formula & space group & case & functional & remark & smallest-magnitude principal value of the ¹⁷⁷Hf hyperfine tensor [MHz] & ¹⁷⁷Hf principal hyperfine coupling constant (middle by magnitude) [MHz] & principal component of A(¹⁷⁷Hf) with the largest absolute value [MHz] \\
\hline
polar orthorhombic HfO$_{2}$ & No. 29 & V$_{\mathrm{O}}$–C$_{\mathrm{O}}$ complex, charge +3, spin 1/2, on the O site with 3 Hf at a mean 2.10 Å and the O site with 4 Hf at a mean 2.18 Å, about C1 symmetry, nucleus: Hf with 7 O at 2.03 to 2.26 Å, 4.72 Å from the atom with the most spin & HSE06 & the electron may be partly the host's own; the isotropic part lacks core polarization & 12.7 & 12.9 & 15.1 \\